Calculated properties

[r2SCAN] cubic hafnium vanadate (space group Pa-3, #205), La_Hf, 1 in every 4 substituted: cell length a = 9.038 Å, average nearest-neighbor distance at the 6-coordinate dopant site = 2.395 Å, lattice volume change on a per-atom basis = 5.659 %
[sX-LDA] RbSrCl2Br (space group P4/mbm, #127), (100) facet, 11.4 Å thick film: ionization potential = 7.55 eV
[HSEsol] ScTi3 (space group P63/mmc, #194): electronic density of states near the Fermi level (within about 0.4 eV) = 0.678 states/eV per atom
[PBEsol] YMnVSi2 (space group I-4m2, #119) (remark: doubtful; without LO-TO splitting): maximum zone-center phonon frequency (no LO-TO splitting) = 418 1/cm
[HSE06] Y2Ir4RhB4 (space group Fmmm, #69), neutral Rh_Ir (site 1 of 2), 33-atom supercell, elemental reference states (remark: doubtful: it includes the strain energy of another functional's geometry): energy of formation = -0.13 eV
[LDA] Na3Li3ZnNi2O6 (space group P31m, #157) (remark: doubtful: it includes the strain energy of another functional's geometry): E_f = -1.62 eV per atom
[LDA] AgCN4H4 (space group P-1, #2), Cd_Ag, 1 in every 4 substituted (remark: doubtful: it includes the strain energy of another functional's geometry): energy of substitution = 0.47 eV
[PBEsol] CdAl2SnO6 (space group P-3m1), In substituting for Cd, 1 in 4: energy of substitution = -2.62 eV